DFT results

Y4Hf3ZrBi4 (C2/m) by r2SCAN -> mean bond length between the Bi site and its 9 nearest neighbours 3.140 Å